DFT results

compound	case	functional	mixing energy relative to isostructural Sn5S7Se3 and Ge5S7Se3 sheets [meV/atom]
Sn3Ge2S7Se3	sheet	DFT-PBEsol	19.84